Calculations on In3 Na3 S5 Se1 (space group P31m) (at 0.5 GPa) with PET-OMAD-S (machine-learned potential) yield a lowest q = 0 optical phonon frequency ν<sub>opt</sub> (minus sign if imaginary) of 79.92 cm^-1. Calculations on In6 O12 W1 (space group R-3) (-3.6% uniaxial strain along [0001]) with PBEsol yield a lowest q = 0 optical phonon frequency ν<sub>opt</sub> (minus sign if imaginary) of 83.41 cm^-1, a relative permittivity ε<sub>r</sub> (electronic contribution, averaged over directions) of 5.421, an orientationally averaged refractive index in the long-wavelength limit of 2.328 and a signed birefringence (n<sub>ε</sub> − n<sub>ω</sub>) of -0.080. With r2SCAN, we obtain for C1 Cs1 F1 O3 Sr1 (space group P-6m2) (+1.5% biaxial strain in the (11-20) plane) a lowest q = 0 optical phonon frequency ν<sub>opt</sub> (minus sign if imaginary) of 85.63 cm^-1, a relative permittivity ε<sub>r</sub> (electronic contribution, averaged over directions) of 2.421 and an orientationally averaged refractive index in the long-wavelength limit of 1.556. Calculations on Hg3ZnSeTe3 (space group Pmm2) with PBEsol yield a lowest q = 0 optical phonon frequency ν<sub>opt</sub> (minus sign if imaginary) of 19.86 cm^-1. With PBEsol, we obtain for Mg1 Pb2 Se4 Sn1 (space group P2/m) a lowest q = 0 optical phonon frequency ν<sub>opt</sub> (minus sign if imaginary) of 38.22 cm^-1. With PBEsol, we obtain for ScBiO4 (space group C2/c) (on the lattice of YBiO4) a lowest q = 0 optical phonon frequency ν<sub>opt</sub> (minus sign if imaginary) of 87.16 cm^-1. Calculations on MgCd2ZnSe4 (space group P-42m) with r2SCAN yield a lowest q = 0 optical phonon frequency ν<sub>opt</sub> (minus sign if imaginary) of 44.26 cm^-1, a Tr(κ<sub>L</sub>)/3 at 300 K of 6.728 W/mK, a phonon thermal conductivity κ<sub>ph</sub> in the plane normal to c at 300 K of 7.103 W/mK, a c-axis component of the lattice thermal conductivity tensor at 300 K of 5.979 W/mK and a directionally averaged lattice thermal conductivity at 300 K without isotope scattering of 6.912 W/mK. Calculations on Ba3 Ge1 O9 Sn2 (space group P-3m1) with HSE06 yield a lowest q = 0 optical phonon frequency ν<sub>opt</sub> (minus sign if imaginary) of 107.9 cm^-1. With SevenNet-l3i5 (machine-learned potential), we obtain for Al1 B3 P3 Sb1 (space group Cm) a lowest q = 0 optical phonon frequency ν<sub>opt</sub> (minus sign if imaginary) of 123.6 cm^-1. With r2SCAN, we obtain for Ba2 Mn1 O3 (space group Immm) a lowest q = 0 optical phonon frequency ν<sub>opt</sub> (minus sign if imaginary) of 93.90 cm^-1. Calculations on Cs1 K1 Li2 Te2 (space group P4mm) with PBEsol yield a lowest q = 0 optical phonon frequency ν<sub>opt</sub> (minus sign if imaginary) of 56.74 cm^-1, a relative permittivity ε<sub>r</sub> (electronic contribution, averaged over directions) of 4.680, an orientationally averaged refractive index in the long-wavelength limit of 2.163 and a signed birefringence (n<sub>ε</sub> − n<sub>ω</sub>) of -0.091. Calculations on molybdenum diphosphide (space group C2/m) (+1.5% biaxial strain in the (001) plane) with r2SCAN yield a lowest q = 0 optical phonon frequency ν<sub>opt</sub> (minus sign if imaginary) of 179.5 cm^-1. With rVV10, we obtain for Se6 Sn1 Ta1 Zr1 (space group P3m1) a lowest q = 0 optical phonon frequency ν<sub>opt</sub> (minus sign if imaginary) of 19.71 cm^-1. Calculations on C3 N6 Y2 (space group C2/m) (-4.5% biaxial strain in the (001) plane, other dimensions held) with HISS yield a lowest q = 0 optical phonon frequency ν<sub>opt</sub> (minus sign if imaginary) of 122.2 cm^-1. With r2SCAN, we obtain for Be1 S3 Zn2 (space group Imm2) a lowest q = 0 optical phonon frequency ν<sub>opt</sub> (minus sign if imaginary) of 94.48 cm^-1, a Tr(κ<sub>L</sub>)/3 at 300 K of 20.54 W/mK and a directionally averaged lattice thermal conductivity at 300 K without isotope scattering of 21.86 W/mK. With PET-OMat-S (machine-learned potential), we obtain for Pb1 Si3 Sn4 (space group R3m) a lowest q = 0 optical phonon frequency ν<sub>opt</sub> (minus sign if imaginary) of 19.24 cm^-1. Calculations on Hf1 N1 Zr2 (space group C2) (-1% uniaxial strain along [100]) with PBEsol yield a lowest q = 0 optical phonon frequency ν<sub>opt</sub> (minus sign if imaginary) of 82.67 cm^-1. Calculations on In1 O1 Y2 Zr1 (space group P4/mmm) with MACE-MPA-0 (machine-learned potential) yield a lowest q = 0 optical phonon frequency ν<sub>opt</sub> (minus sign if imaginary) of 95.49 cm^-1. Calculations on B2 Mg1 S3 Se1 (space group Cm) (+2.25% biaxial strain in the (100) plane, other dimensions held) with HSE06 yield a lowest q = 0 optical phonon frequency ν<sub>opt</sub> (minus sign if imaginary) of 104.0 cm^-1. Calculations on As1 Cd4 Cs1 P2 (space group P4/mmm) with HSE06 yield a lowest q = 0 optical phonon frequency ν<sub>opt</sub> (minus sign if imaginary) of 30.96 cm^-1. Calculations on Co1 Ru1 Ta1 Zn1 (space group F-43m) with PET-OMat-S (machine-learned potential) yield a lowest q = 0 optical phonon frequency ν<sub>opt</sub> (minus sign if imaginary) of 164.2 cm^-1. Calculations on Hg1 Mg1 Te2 (space group I-42d) with r2SCAN yield a lowest q = 0 optical phonon frequency ν<sub>opt</sub> (minus sign if imaginary) of 25.37 cm^-1, a Tr(κ<sub>L</sub>)/3 at 300 K of 1.006 W/mK, a phonon thermal conductivity κ<sub>ph</sub> in the plane normal to c at 300 K of 1.020 W/mK, a c-axis component of the lattice thermal conductivity tensor at 300 K of 0.979 W/mK and a directionally averaged lattice thermal conductivity at 300 K without isotope scattering of 1.013 W/mK. Calculations on Cu1 Sn1 Zr1 (space group P6<sub>3</sub>mc) (+0.5% biaxial strain in the (0001) plane) with HSE06 yield a lowest q = 0 optical phonon frequency ν<sub>opt</sub> (minus sign if imaginary) of 81.64 cm^-1. With BEEF-vdW, we obtain for open-framework elemental silicon (Si24) (+1.6% uniaxial strain along [010], other dimensions held) a lowest q = 0 optical phonon frequency ν<sub>opt</sub> (minus sign if imaginary) of 56.65 cm^-1.